tetragonal ordered In0.75Ga0.25P (100) [I-42m, tetragonal], 11.5 Å slab by LDA => E_vac − E_CBM 4.22 eV
trigonal NbTiHfN3 (11-20) [P3m1, trigonal], 9.3 Å slab by r2SCAN+SOC (remark: doubtful: it includes the strain energy of another functional's geometry) => E_surf 2.54 J m⁻²
Sc2AlSi2 [P4/mbm], neutral Si vacancy, 30-atom cell by PBEsol => density of states N(E) averaged over approximately EF ± 0.4 eV 0.449 states/eV per atom
tetragonal Al6AgCa [P4/mmm, tetragonal], Ga substituting for Al (Ga_{Al}) (4-fold site), 1 out of 24 by PBEsol => energy of substitution -0.03 eV
PdIn [Pm-3m], Mn substituting for In, 1 in 16 by r2SCAN => length of lattice vector a 3.258 Å, average distance from the impurity site to the 8 nearest atoms 2.807 Å, relative change in volume per atom -0.837 %
triclinic Pb7S2Se3Te2 [P-1, triclinic], Sb substituting for Se (Sb_{Se}) (site 1 of 2), 1 out of 6 by PBEsol => energy of substitution 1.74 eV
hexagonal Zn6TaTi2 [P6/mmm, hexagonal], Au substituting for Zn (Au_{Zn}), 1 out of 18 by r2SCAN => energy of substitution -0.21 eV
monoclinic Cu4Y3Si2 (110) [C2/m, monoclinic], 7.6 Å slab by HISS (remark: doubtful: it includes the strain energy of another functional's geometry) => E_surf 1.72 J m⁻²
MgAc2O4 [I4/mmm], neutral Mg vacancy, 35-atom cell, from the pure elements by MS2 (remark: doubtful: it includes the strain energy of another functional's geometry) => defect formation energy 8.18 eV
monoclinic Zn2CdBeS4 [Cm, monoclinic], Cl substituting for S (Cl_{S}) (site 1 of 8), 1 out of 16 by HSE06 (remark: doubtful) => calculated largest eigenvalue gap in the neighborhood of the Fermi level 1.595 eV, total magnetization of the cell 0.500 μB, largest atomic spin magnetic moment 0.067 μB
cubic InCuPdTi [F-43m, cubic] by MACE-MPA-0 (machine-learned potential) => Hill shear modulus 42.06 GPa, VRH-averaged elastic modulus E 113.3 GPa, elastic tensor component C11 144.3 GPa, elastic tensor component C12 113.7 GPa, elastic tensor component C44 80.33 GPa, Hill-averaged Poisson ratio 0.347
trigonal ordered In0.5Ga0.5Te [P3m1, trigonal], two-dimensional structure, layer count 2 by r2SCAN+D3(BJ) => cleaving energy 0.24 J m⁻²